DFT results

compound; symmetry; method; result
InSc₂Se₄; C2/m, no. 12; DFT (r2SCAN); "volumetric mass density 4.81 g/cm3; signed distance to the hull of all other phases (positive above) 71 meV per atom; crystal binding energy relative to isolated atoms 4.47 eV/atom"
HfSc₂O₅; Cmcm, no. 63; DFT (r2SCAN); volume per atom 13.4 Å^3/atom